a fit to the RPA's screening (on r2SCAN's bands) gives Ca2(CN2)I2 (C2/m) an inverse range of the screening of 1.22 Å⁻¹.